First-principles data

Crystal; System; Theory; Remark; Shortest S_ads–Rh_surf bond distance [angstrom]
Rh(111) with adsorbed H2S and no other surface species or termination layer; non-dissociative adsorption, θ = 1.01 nm⁻²; rev-vdW-DF2; at best metastable, as a reacted form is lower in r2SCAN+rVV10; 2.27